Calculated properties

Within r2SCAN+U, VMgP2O7 (P-1, #2) is found to have a me* (DOS) of 0.32 m₀, an effective density of states in the conduction band at room temperature of 4.5e+18 cm⁻³, a separation between the lowest conduction band and the next one of the same spin of 0.72 eV, an energy of the opposite-spin conduction band minimum above the CBM of 0.20 eV, a hole effective mass of 30 m₀ and a valence-band density-of-states effective mass of 12 m₀.

C7H17Br2MnNO4 (P21) was studied in r2SCAN+rVV10, where its me* (DOS) equals 12 m₀, its effective density of states in the conduction band at room temperature equals 9.8e+20 cm⁻³, its separation between the lowest conduction band and the next one of the same spin equals 0.06 eV, its valence-band density-of-states effective mass equals 20 m₀, its effective density of states in the valence band at room temperature equals 2.2e+21 cm⁻³ and its ΔE to next VB (same spin) equals 0.09 eV.

Hg2NiTeO6 (R-3) was studied in r2SCAN+U, where its me* (DOS) equals 0.20 m₀, its effective density of states in the conduction band at room temperature equals 2.2e+18 cm⁻³, its separation between the lowest conduction band and the next one of the same spin equals 2.35 eV, its hole effective mass equals 2.2 m₀, its valence-band density-of-states effective mass equals 2.8 m₀ and its effective density of states in the valence band at room temperature equals 1.2e+20 cm⁻³.

Within r2SCAN+rVV10, C8H24Cu5N34 (P-1) is found to have a me* (DOS) of 11 m₀, an effective density of states in the conduction band at room temperature of 9.2e+20 cm⁻³, a separation between the lowest conduction band and the next one of the same spin of 0.07 eV, a valence-band density-of-states effective mass of 11 m₀, an effective density of states in the valence band at room temperature of 8.6e+20 cm⁻³ and a ΔE to next VB (same spin) of 0.13 eV.

Within r²SCAN, K3Pr2HoO6 (C2/m) is found to have a me* (DOS) of 1.3 m₀, an effective density of states in the conduction band at room temperature of 3.9e+19 cm⁻³, a splitting between the lowest and second-lowest conduction bands of 0.62 eV, a hole effective mass of 4.5 m₀, a valence-band density-of-states effective mass of 9.3 m₀ and an effective density of states in the valence band at room temperature of 7.1e+20 cm⁻³.

Within r2SCAN+rVV10, Ba6Ge2NH (P21/c) is found to have a me* (DOS) of 0.99 m₀, an effective density of states in the conduction band at room temperature of 2.5e+19 cm⁻³, a splitting between the lowest and second-lowest conduction bands of 0.13 eV, a hole effective mass of 0.88 m₀, a valence-band density-of-states effective mass of 3.0 m₀ and an effective density of states in the valence band at room temperature of 1.3e+20 cm⁻³.

Within r2SCAN+rVV10, C22H18Cl2N2Pd (P-1, #2) is found to have a me* (DOS) of 14 m₀, an effective density of states in the conduction band at room temperature of 1.4e+21 cm⁻³, a splitting between the lowest and second-lowest conduction bands of 0.17 eV, a hole effective mass of 19 m₀, a valence-band density-of-states effective mass of 13 m₀ and an effective density of states in the valence band at room temperature of 1.2e+21 cm⁻³.

monoclinic KH2PO4 (P21, #4) was studied in r²SCAN, where its me* (DOS) equals 0.52 m₀, its effective density of states in the conduction band at room temperature equals 9.5e+18 cm⁻³, its splitting between the lowest and second-lowest conduction bands equals 0.60 eV, its valence-band density-of-states effective mass equals 17 m₀, its effective density of states in the valence band at room temperature equals 1.7e+21 cm⁻³ and its E(VB) − E(VB−1) equals 0.00 eV.

Sr4AsSe2I (P2/m, #10) was studied in r2SCAN+rVV10, where its me* (DOS) equals 0.51 m₀, its effective density of states in the conduction band at room temperature equals 9.1e+18 cm⁻³, its splitting between the lowest and second-lowest conduction bands equals 1.09 eV, its hole effective mass equals 0.66 m₀, its valence-band density-of-states effective mass equals 1.0 m₀ and its effective density of states in the valence band at room temperature equals 2.6e+19 cm⁻³.

Within r2SCAN+rVV10, C7H7BrOS (P212121, #19) is found to have a me* (DOS) of 4.6 m₀, an effective density of states in the conduction band at room temperature of 2.5e+20 cm⁻³, a splitting between the lowest and second-lowest conduction bands of 0.00 eV, a hole effective mass of 11 m₀, a valence-band density-of-states effective mass of 14 m₀ and an effective density of states in the valence band at room temperature of 1.3e+21 cm⁻³.

Within r²SCAN, Pu2SrRb3O9 (Cm, #8) is found to have a me* (DOS) of 6.5 m₀, an effective density of states in the conduction band at room temperature of 4.1e+20 cm⁻³, a separation between the lowest conduction band and the next one of the same spin of 0.07 eV, a hole effective mass of 23 m₀, a valence-band density-of-states effective mass of 15 m₀ and an effective density of states in the valence band at room temperature of 1.4e+21 cm⁻³.

MnY2S4 (Fd-3m, #227) was studied in r²SCAN, where its me* (DOS) equals 0.54 m₀, its effective density of states in the conduction band at room temperature equals 9.9e+18 cm⁻³, its separation between the lowest conduction band and the next one of the same spin equals 0.28 eV, its hole effective mass equals 1.2 m₀, its valence-band density-of-states effective mass equals 1.9 m₀ and its effective density of states in the valence band at room temperature equals 6.8e+19 cm⁻³.

Within r²SCAN, NpZnSr2S5 (Cmc21, #36) is found to have a me* (DOS) of 13 m₀, an effective density of states in the conduction band at room temperature of 1.2e+21 cm⁻³, a separation between the lowest conduction band and the next one of the same spin of 0.00 eV, a hole effective mass of 5.2 m₀, a valence-band density-of-states effective mass of 8.7 m₀ and an effective density of states in the valence band at room temperature of 6.4e+20 cm⁻³.

Ba4P3 (Pbam) was studied in r2SCAN+rVV10, where its me* (DOS) equals 0.87 m₀, its effective density of states in the conduction band at room temperature equals 2.1e+19 cm⁻³, its splitting between the lowest and second-lowest conduction bands equals 0.16 eV, its hole effective mass equals 1.2 m₀, its valence-band density-of-states effective mass equals 1.1 m₀ and its effective density of states in the valence band at room temperature equals 3e+19 cm⁻³.

IrSrBa2O6 (Fm-3m, #225) was studied in r²SCAN, where its me* (DOS) equals 1.3 m₀, its effective density of states in the conduction band at room temperature equals 3.8e+19 cm⁻³, its separation between the lowest conduction band and the next one of the same spin equals 0.46 eV, its hole effective mass equals 2.7 m₀, its valence-band density-of-states effective mass equals 3.4 m₀ and its effective density of states in the valence band at room temperature equals 1.5e+20 cm⁻³.

LiNbFeGe (F-43m) was studied in r²SCAN, where its me* (DOS) equals 0.85 m₀, its effective density of states in the conduction band at room temperature equals 2e+19 cm⁻³, its splitting between the lowest and second-lowest conduction bands equals 0.52 eV, its hole effective mass equals 0.89 m₀, its valence-band density-of-states effective mass equals 3.7 m₀ and its effective density of states in the valence band at room temperature equals 1.8e+20 cm⁻³.